Within PBEsol+DMFT, tetragonal TiZnIn₂ (space group P4/mmm, #123) (with the lattice vectors of ScZnIn₂) is found to have a largest lasting moment of a d shell in the paramagnet of 0.217 μB, a largest instantaneous moment of a d shell of 1.729 μB and a mass enhancement of the quasiparticles of 1.236.
Within HSE06, tetragonal Cu₂ZnGeTe₄ (space group I4̄, #82) ((001) in-plane biaxial strain of -1%) is found to have a volume of 27 Å³ per atom.